Calculated properties

crystal  system  functional  remark  result
hydroxylated MgO(111) with a bridging OH surface density of 13.1 per nm²  reaction OH* + aniline → NHPh* + H2O (surface group's replacement), lateral cell area of 0.91 nm²  RPBE//r2SCAN+rVV10  not checked against measurements; includes a rearrangement after desorption; the product isn't quite the equation's  desorption energy of the gaseous product -0.72 eV
Ru(0001) with 4.0 F per nm² on its terrace  etch step *RuO3 + *F → RuO3F(g) (the Ru is an adatom, and takes F from the terrace), 1.01 nm² cell  rev-vdW-DF2//r2SCAN+rVV10  not checked against measurements; its electronic state is in doubt; other bonds change too; the open-shell product is less sure; the path was followed in a higher electronic state  product desorption energy 5.11 eV
a-Al2O3 surface, OH coverage 7.2 nm⁻²  etch step *Al + *OH + HBr(g) → *Al-Br + H2O(g) (HBr turning OH into H2O), A = 1.11 nm² per surface cell  ωB97M-V//r2SCAN+rVV10  not checked against measurements; a better way to the gas may need less; one patch of a glass that a learned potential made; other bonds change too; the surface is metastable, as it has a lower form  product desorption energy 0.48 eV
Si(100)-(2×1) surface with one NH2 and one H per dimer (all NH2 on the same side of the dimer row)  etch step (*Si)2(*SiH)Si(NH2) + HF(g) + H2O(g) → (*Si)(*SiH)SiF(NH2) + *SiH + H2O(g) (HF breaking the Si-Si back bond, with H2O as the proton's relay), 1.18 nm² slab model  r2SCAN+rVV10  not checked against measurements; a better way to the gas may need less  desorption energy of the gas-phase product 0.37 eV
Cl-covered Si(001)-2×1, with one P atom just under the site  reaction GeH4(g) + Cl* → H* + GeH3Cl(g) (exchange with a surface group; the two bonds swap partners) at a surface Si atom, 2.36 nm² cell  RPBE//r2SCAN+rVV10  not checked against measurements; includes a rearrangement after desorption  desorption energy of the gaseous product -1.11 eV
β-Si3N4(0001) surface with 6.0 NH2/nm² and 6.0 NH/nm²  reaction N-H* + Zr(NEtMe)4 → N-Zr(NEtMe)3* + HNEtMe (first ligand exchange), lateral cell area of 1.50 nm²  HSE06-D3(BJ)//r2SCAN+rVV10  not checked against measurements; includes a rearrangement after desorption  desorption energy of the gaseous product -0.20 eV
amorphous HfO2 with 6.7 F/nm²  etch step *HfF5 + *O + HF(g) + H2O(g) → *HfF5-F + *O-H + H2O(g) (HF splitting its H-F bond over HfF5 and O, with H2O as the proton's relay), at a site where one Hf atom starts bonded to F at 1.89, F at 2.06, F at 2.09, F at 2.15, F at 2.16, O at 1.96 Å, 1.19 nm² cell  r2SCAN+rVV10  not checked against measurements; a better way to the gas may need less; one patch of a glass that a learned potential made; one site of one small amorphous model; the surface is metastable, as it has a lower form  product desorption energy 1.00 eV
a-SiO2 surface, OH coverage 4.1 nm⁻²  etch step (*O)2SiF(OH) + HF(g) + H2O(g) → (*O)SiF2(OH) + *OH + H2O(g) (HF breaking the Si-O back bond, with H2O as the proton's relay), site with one Si atom initially bonded to one F (1.59 Å) and three O (1.59, 1.61, 1.63 Å), 1.45 nm² surface cell  HSE06-D3(BJ)//r2SCAN+rVV10  not checked against measurements; a better way to the gas may need less; one patch of a glass that a learned potential made; one site of one small amorphous model; the reference surface relaxed to a lower form; the surface is metastable, as it has a lower form  product desorption energy 0.67 eV
Cl-terminated Ge(110)  reaction GeH4(g) + Cl* → GeH3* + HCl(g) (exchange with a surface group; the two bonds swap partners) at a surface Ge atom, lateral cell area of 1.36 nm²  HSE06-D3(BJ)//r2SCAN+rVV10  not checked against measurements; a state may be no true minimum; includes a rearrangement after desorption; includes the strain of a crowded layer  desorption energy of the gaseous product -2.08 eV
otherwise hydrogen-covered (0001) face of 4H-SiC  reaction CH3* + H* → CH4(g) (recombinative desorption) at two neighbouring top atoms (Si-CH3 and Si-H), lateral cell size 0.98 nm²  rev-vdW-DF2//r2SCAN+rVV10  not checked against measurements; includes a rearrangement after desorption  desorption energy of the gas-phase product -0.02 eV
non-crystalline AlOF  ligand transfer F* + Hacac → acac* + HF, which hands acac to a top Al atom (originally bonded to 4 F and 2 O), A = 1.39 nm² per surface cell  HSE06-D3(BJ)//r2SCAN+rVV10  not checked against measurements; includes a rearrangement after desorption; one site of one small amorphous model; other bonds change too; the product has a lower form; the starting site has a lower form  product desorption energy -0.47 eV
hydroxylated monoclinic ZrO2(001), with 7.5 bridging OH per nm²  etch step *Zr + *OH + HCl(g) → *Zr-Cl + H2O(g) (HCl turning OH into H2O), 1.07 nm² cell  RPBE//r2SCAN+rVV10  not checked against measurements; a better way to the gas may need less  desorption energy of the gas-phase product 0.27 eV
β-ZrF4(100) with one additional formula unit of ZrF4  ligand transfer F* + Hhfac → hfac* + HF, which hands hfac to the added Zr atom (originally bonded to 6 F), A = 1.54 nm² per surface cell  r2SCAN+rVV10  not checked against measurements; includes a rearrangement after desorption  product desorption energy -0.35 eV
Ir(111) with 3.9×10¹⁴ cm⁻² O adsorbed on the terrace  etch step *IrO + *O → IrO2(g) (the Ir is an adatom, and takes O from the terrace), A = 1.02 nm² per surface cell  RPBE//r2SCAN+rVV10  not checked against measurements; a structure isn't fully relaxed; the open-shell product is less sure  desorption energy of the gas-phase product from its most stable adsorbed configuration found 2.73 eV
W(110) with 3.5×10¹⁴ cm⁻² Cl adsorbed on the terrace  etch step *WCl3 + *Cl → WCl4(g) (the W is an adatom, and takes Cl from the terrace), A = 1.13 nm² per surface cell  RPBE//r2SCAN+rVV10  not checked against measurements; a structure isn't fully relaxed; the open-shell product is less sure  product desorption energy 3.41 eV
(2×1) phase of Cl-covered Si(001)  reaction P(SiH3)3(g) + Cl* → P(SiH3)2* + SiH3Cl(g) (exchange with a surface group; the two bonds swap partners) at a surface Ge atom next to Si, lateral cell area of 2.36 nm²  ωB97M-V//r2SCAN+rVV10 with a CCSD(T) cluster correction  not checked against measurements; includes a rearrangement after desorption  desorption energy of the gaseous product -0.14 eV
bare r-GeO2(110) (r = rutile)  etch step *Ge + *OH + HF(g) → *Ge-F + H2O(g) (HF turning OH into H2O; once the site has reacted with 1 HF), A = 1.07 nm² per surface cell  ωB97M-V//r2SCAN+rVV10  not checked against measurements; a better way to the gas may need less; sensitive to the slab's thickness  product desorption energy 2.14 eV
Rh(111) with 6.0×10¹⁴ cm⁻² Cl adsorbed on the terrace  etch step *RhCl2 + *Cl → RhCl3(g) (the Rh is an adatom, and takes Cl from the terrace), A = 0.99 nm² per surface cell  r2SCAN+rVV10  not checked against measurements; its electronic state is in doubt; r2SCAN+rVV10's magnetism here may be an artefact; the open-shell product is less sure  product desorption energy 3.83 eV; desorption energy of the gas-phase product from its most stable adsorbed configuration found 4.00 eV
bare anatase TiO2(101)  etch step *OH + *OH → *O + H2O(g) (H2O forming from OH and a neighbouring OH; once the site has reacted with 2 HF), 1.16 nm² cell  RPBE//r2SCAN+rVV10  not checked against measurements; a better way to the gas may need less  product desorption energy 0.11 eV
Mo(110) with 3.6 Br per nm² on its terrace  etch step *MoBr3 + *Br → MoBr4(g) (the Mo is an adatom, and takes Br from the terrace), 1.12 nm² cell  rev-vdW-DF2//r2SCAN+rVV10  not checked against measurements; the open-shell product is less sure  product desorption energy 6.13 eV
GaN(0001) surface with 3/4 ML OH and 1/4 ML H2O atop the surface Ga atoms  etch step *Ga + *OH + HCl(g) → *Ga-Cl + H2O(g) (HCl turning OH into H2O), A = 1.05 nm² per surface cell  ωB97M-V//r2SCAN+rVV10  not checked against measurements; a better way to the gas may need less; other bonds change too; the polar slab has an unscreened field; the surface is metastable, as it has a lower form  product desorption energy 0.33 eV